{"compound": "CH3NH2(ads) → CH3NH(ads) + H(ads) on the Co(0001) surface", "method": "r2SCAN+rVV10//rev-vdW-DF2", "remark": "the same calculation in rev-vdW-DF2 missed its lab check", "energy barrier for the surface reaction from the adsorbed initial state [eV]": 1.13, "transition-state energy referenced to the vapour-phase reactant [eV]": -0.04}
{"compound": "the aqueous half-reaction [Cr(H2O)6]³⁺ + e⁻ ⇌ [Cr(H2O)6]²⁺", "method": "r2SCAN-D4/SMD//B3LYP-D4 with no outer waters and a literature proton hydration energy", "remark": "the same calculation in ωB97M-V/SMD missed its lab check; the method's mean absolute error on like measurements is 0.26 V", "standard-state reduction potential referenced to SHE [V]": -0.11}
{"compound": "aqueous cleavage of the Si-O bond of Si(OSi(OH)3)2F-OSi(OH)3 (a cluster model of SiO2) by OH⁻", "system": "plus 3 explicit H2O, etchant conc. 1 M, proceeding associatively", "method": "PBE0-D3(BJ)/SMD//B3LYP-D4", "remark": "this method missed its lab check", "overall free-energy barrier ΔG‡ (25 °C, largest climb from the reactants or any earlier minimum) [kJ/mol]": 62.1, "log10 of the Eyring rate constant per bond (s⁻¹) at 25 °C and 1 M etchant": 1.9}
{"compound": "MgO", "space_group": "#225", "system": "Mg primary knock-on atom (PKA), one 39.1 eV recoil event along [-0.03 0.87 1] in a 184-atom cell at 0 K, 6-fold coordinated by O, launched 41° from the vector to a bonded neighbour, initial line of flight passing 0.2 Å from the Mg atom 3.0 Å ahead", "method": "r2SCAN molecular dynamics", "PKA kinetic energy at t = 34.77 fs [eV]": 0.13, "PKA kinetic energy at t = 52.1 fs [eV]": 0.21, "PKA kinetic energy at t = 77.99 fs [eV]": 0.15, "PKA kinetic energy at t = 114.6 fs [eV]": 0.47, "PKA kinetic energy at t = 173.94 fs [eV]": 0.14, "PKA kinetic energy at t = 256.44 fs [eV]": 0.01}